According to r²SCAN, a Ga atom (bonded to 4 O; 2.66 Å from the defect) at interstitial H (charge +1; as a hydroxyl; nearest metals Ga at 2.3 Å, Zn at 2.4 Å, Zn at 2.5 Å, Ga at 2.7 Å and Ga at 2.8 Å) in amorphous Ga-Zn oxide (Ga:Zn = 1:1) (remark: not checked against measurements; a learned potential made the glass; without the cell's charged background, about 0.2 eV higher per unit of positive charge; with the core hole its sign may differ) has an initial-state Ga 1s binding-energy shift (relative to its element's mean in the defect-free film) of 0.68 eV and an initial-state Ga 1s binding-energy shift (relative to the same atom without the defect) of 0.26 eV.

According to r²SCAN, a Ga atom (bonded to 5 O; to 4 O without the defect; 3.79 Å from the defect) at interstitial H (charge -1; as H on metal; nearest metals Ga at 1.6 Å, Ga at 2.6 Å, Ga at 2.7 Å, Ga at 2.8 Å and Zn at 2.9 Å) in amorphous oxide of Ga and Zn in the atomic ratio 5:1 (remark: not checked against measurements; a learned potential made the glass; usually not the lowest form at this charge; without the cell's charged background, about 0.2 eV higher per unit of positive charge; with the core hole its sign may differ) has an initial-state Ga 1s binding-energy shift (relative to its element's mean in the defect-free film) of -0.14 eV and an initial-state Ga 1s binding-energy shift (relative to the same atom without the defect) of -0.15 eV.

At the r²SCAN level, a Ga atom (bonded to 4 O; 3.60 Å from the defect) at an O vacancy holding one H (charge +1; as H on metal; the missing O was bonded to 1 In and 2 Ga; nearest metals Ga at 1.6 Å, Ga at 2.0 Å, In at 2.5 Å, Ga at 3.3 Å and Ga at 3.6 Å) in amorphous oxide of In and Ga in the atomic ratio 1:5 (remark: not checked against measurements; a learned potential made the glass; without the cell's charged background, about 0.2 eV higher per unit of positive charge; with the core hole its sign may differ) shows an initial-state Ga 1s binding-energy shift (relative to its element's mean in the defect-free film) of 0.11 eV and an initial-state Ga 1s binding-energy shift (relative to the same atom without the defect) of 0.15 eV.

According to r²SCAN, a Ga atom (bonded to 4 O; 3.27 Å from the defect) at interstitial H (charge -1; as a hydroxyl; nearest metals In at 2.6 Å, In at 2.6 Å, Ga at 2.7 Å, Ga at 2.8 Å and Ga at 3.0 Å) in amorphous In-Ga-Zn oxide (In:Ga:Zn = 1:2:1) (remark: not checked against measurements; a learned potential made the glass; metals trap two of the electrons, and in HSE06 such forms are almost never as stable as charge +1; includes a lasting rearrangement of the glass; without the cell's charged background, about 0.2 eV higher per unit of positive charge; with the core hole its sign may differ) has an initial-state Ga 1s binding-energy shift (relative to its element's mean in the defect-free film) of -0.10 eV and an initial-state Ga 1s binding-energy shift (relative to the same atom without the defect) of 0.20 eV.

At the r²SCAN level, a Ga atom (bonded to 4 O; 3.65 Å from the defect) at interstitial H (charge +1; as a hydroxyl; nearest metals Zn at 2.3 Å, Zn at 2.4 Å, Ga at 2.5 Å, Zn at 2.5 Å and Zn at 2.5 Å) in amorphous Ga-Zn oxide (Ga:Zn = 1:2) (remark: not checked against measurements; a learned potential made the glass; without the cell's charged background, about 0.2 eV higher per unit of positive charge; with the core hole its sign may differ) shows an initial-state Ga 1s binding-energy shift (relative to its element's mean in the defect-free film) of 0.25 eV and an initial-state Ga 1s binding-energy shift (relative to the same atom without the defect) of 0.21 eV.

At the r²SCAN level, a Ga atom (bonded to 5 O and 1 H; to 5 O without the defect; 1.90 Å from the defect) at interstitial H (charge -1; as H on metal; nearest metals Ga at 1.6 Å, Ga at 1.9 Å, Ga at 2.9 Å, Ga at 3.0 Å and Ga at 3.4 Å) in amorphous Ga2O3 (remark: not checked against measurements; a learned potential made the glass; usually not the lowest form at this charge; includes a lasting rearrangement of the glass; without the cell's charged background, about 0.2 eV higher per unit of positive charge; with the core hole its sign may differ) shows an initial-state Ga 1s binding-energy shift (relative to its element's mean in the defect-free film) of -0.14 eV and an initial-state Ga 1s binding-energy shift (relative to the same atom without the defect) of -0.17 eV.

According to r²SCAN, a Ga atom (bonded to 4 O; 3.30 Å from the defect) at an O vacancy holding one H (charge +1; as H on metal; the missing O was bonded to 1 In and 2 Ga; nearest metals Ga at 1.9 Å, In at 2.3 Å, Ga at 2.5 Å, Ga at 2.8 Å and Ga at 3.5 Å) in amorphous oxide of In and Ga in the atomic ratio 1:2 (remark: not checked against measurements; a learned potential made the glass; without the cell's charged background, about 0.2 eV higher per unit of positive charge; with the core hole its sign may differ) has an initial-state Ga 1s binding-energy shift (relative to its element's mean in the defect-free film) of -0.21 eV and an initial-state Ga 1s binding-energy shift (relative to the same atom without the defect) of 0.05 eV.

According to r²SCAN, a Ga atom (bonded to 6 O; 3.74 Å from the defect) at an O vacancy (charge +2; the missing O was bonded to 1 In, 2 Ga and 1 Zn; nearest metals In at 2.4 Å, Ga at 2.5 Å, Zn at 2.7 Å, Ga at 2.8 Å and Zn at 3.2 Å) in amorphous In-Ga-Zn-O (In:Ga:Zn = 1:4:1) (remark: not checked against measurements; a learned potential made the glass; includes a lasting rearrangement of the glass; without the cell's charged background, about 0.2 eV higher per unit of positive charge; with the core hole its sign may differ) has an initial-state Ga 1s binding-energy shift (relative to its element's mean in the defect-free film) of -0.14 eV and an initial-state Ga 1s binding-energy shift (relative to the same atom without the defect) of -0.10 eV.

According to r²SCAN, a Ga atom (bonded to 5 O; 3.31 Å from the defect) at interstitial H (charge -1; as a hydroxyl; nearest metals In at 2.6 Å, In at 2.6 Å, In at 2.6 Å, Ga at 2.8 Å and In at 2.9 Å) in amorphous oxide of In and Ga in the atomic ratio 2:1 (remark: not checked against measurements; a learned potential made the glass; it may ionize in a larger cell; metals trap two of the electrons, and in HSE06 such forms are almost never as stable as charge +1; without the cell's charged background, about 0.2 eV higher per unit of positive charge; with the core hole its sign may differ) has an initial-state Ga 1s binding-energy shift (relative to its element's mean in the defect-free film) of -0.41 eV and an initial-state Ga 1s binding-energy shift (relative to the same atom without the defect) of -0.07 eV.

At the r²SCAN level, a Ga atom (bonded to 4 O; 3.93 Å from the defect) at an O vacancy with one H 4.1 Å away (charge -1; as H on metal; the missing O was bonded to 2 Ga and 1 Zn; the metals nearest to the vacant site are Zn at 1.3 Å, Ga at 1.4 Å, Ga at 2.5 Å, Ga at 3.3 Å and Ga at 3.7 Å) in amorphous Ga-Zn oxide (Ga:Zn = 2:1) (remark: not checked against measurements; a learned potential made the glass; metals trap two of the electrons; includes a lasting rearrangement of the glass; without the cell's charged background, about 0.2 eV higher per unit of positive charge; with the core hole its sign may differ) shows an initial-state Ga 1s binding-energy shift (relative to its element's mean in the defect-free film) of -0.10 eV and an initial-state Ga 1s binding-energy shift (relative to the same atom without the defect) of 0.06 eV.

According to r²SCAN, a Ga atom (bonded to 4 O; 3.52 Å from the defect) at an O vacancy with one H 3.6 Å away (charge -1; as H on metal; the missing O was bonded to 1 Ga and 3 Zn; the metals nearest to the vacant site are Zn at 1.2 Å, Ga at 1.6 Å, Zn at 2.4 Å, Ga at 3.0 Å and Ga at 3.5 Å) in amorphous In-Ga-Zn-O (In:Ga:Zn = 1:3:2) (remark: not checked against measurements; a learned potential made the glass; metals trap two of the electrons, and in HSE06 such forms are almost never as stable as charge +1; without the cell's charged background, about 0.2 eV higher per unit of positive charge; with the core hole its sign may differ) has an initial-state Ga 1s binding-energy shift (relative to its element's mean in the defect-free film) of -0.27 eV and an initial-state Ga 1s binding-energy shift (relative to the same atom without the defect) of 0.06 eV.

At the r²SCAN level, a Ga atom (bonded to 4 O; to 5 O without the defect; 2.06 Å from the defect) at an O vacancy (charge +2; the missing O was bonded to 2 In, 1 Ga and 1 Zn; nearest metals Ga at 2.1 Å, Zn at 2.4 Å, In at 2.4 Å, In at 2.7 Å and Ga at 3.0 Å) in amorphous In-Ga-Zn oxide (In:Ga:Zn = 2:1:2) (remark: not checked against measurements; a learned potential made the glass; includes a lasting rearrangement of the glass; without the cell's charged background, about 0.2 eV higher per unit of positive charge; with the core hole its sign may differ) shows an initial-state Ga 1s binding-energy shift (relative to its element's mean in the defect-free film) of 0.27 eV and an initial-state Ga 1s binding-energy shift (relative to the same atom without the defect) of 0.34 eV.

According to r²SCAN, a Ga atom (neighbours O at 1.83, 1.83, 1.84 and 1.88 Å; nearest metal Ga at 2.91 Å) in amorphous In-Ga-Zn-O (In:Ga:Zn = 3:2:1) (defect-free, quenched sample 3) (remark: not checked against measurements; a learned potential made the glass) has an initial-state Ga 1s binding-energy shift (relative to its element's mean in the defect-free film) of -0.07 eV.

According to r²SCAN, a Ga atom (neighbours O at 1.82, 1.86, 1.87 and 1.91 Å; nearest metal In at 3.00 Å) in amorphous In-Ga-Zn-O (In:Ga:Zn = 5:1:6) (defect-free, quenched sample 7) (remark: not checked against measurements; a learned potential made the glass) has an initial-state Ga 1s binding-energy shift (relative to its element's mean in the defect-free film) of 0.22 eV.

At the r²SCAN level, a Ga atom (bonded to 4 O; 3.48 Å from the defect) at an O vacancy holding two H (charge 0; as two H on metals; the missing O was bonded to 2 In and 2 Ga; nearest metals Ga at 2.2 Å, In at 2.3 Å, In at 2.4 Å, Ga at 2.5 Å and In at 3.4 Å) in amorphous In-Ga-Zn-O (In:Ga:Zn = 2:3:1) (remark: not checked against measurements; a learned potential made the glass; with the core hole its sign may differ) shows an initial-state Ga 1s binding-energy shift (relative to its element's mean in the defect-free film) of -0.03 eV and an initial-state Ga 1s binding-energy shift (relative to the same atom without the defect) of -0.14 eV.

At the r²SCAN level, a Ga atom (bonded to 4 O; 3.89 Å from the defect) (the lower in shift of 2 such) at an O vacancy holding one H (charge +1; as H on metal; the missing O was bonded to 1 In and 2 Zn; nearest metals Zn at 1.9 Å, Zn at 1.9 Å, In at 2.8 Å, Ga at 3.2 Å and Ga at 3.4 Å) in amorphous In-Ga-Zn-O (In:Ga:Zn = 1:1:2) (remark: not checked against measurements; a learned potential made the glass; without the cell's charged background, about 0.2 eV higher per unit of positive charge; with the core hole its sign may differ) shows an initial-state Ga 1s binding-energy shift (relative to its element's mean in the defect-free film) of -0.21 eV and an initial-state Ga 1s binding-energy shift (relative to the same atom without the defect) of -0.07 eV.